DFT results

We ran r2SCAN on an In atom (neighbours O at 2.05, 2.09, 2.12, 2.18 and 2.19 Å; nearest metal In at 3.08 Å; 2.38 Å from the defect) at an O vacancy (charge +2; the missing O was bonded to 2 In, 1 Ga and 1 Zn; nearest metals In at 2.4 Å, In at 2.5 Å, Zn at 2.5 Å, Ga at 2.9 Å and Ga at 3.4 Å) in a-InGaZnO4 (cooling rate 3 K/ps) (remark: such values missed their lab check, which had only other elements; a learned potential made the glass) and found that its ¹¹⁵In quadrupole coupling C_Q (eQV_zz/h) is 356 MHz and its asymmetry parameter η of the electric field gradient tensor is 0.69.